PbSSeZn (space group P3m1, no. 156) | PBEsol | density: 5.822 g/cm³ | mean distance to the nearest neighbour: 2.540 Å | lattice constant a: 4.036 Å | lattice constant c: 15.51 Å | mean distance from the Pb site to its 4 nearest neighbours: 2.839 Å
Cd3Mg3S5Se (space group P3m1, no. 156) | PBEsol | density: 3.710 g/cm³ | mean distance to the nearest neighbour: 2.479 Å | lattice constant a: 4.100 Å | lattice constant c: 19.96 Å | mean distance from the Mg site to its 4 nearest neighbours: 2.482 Å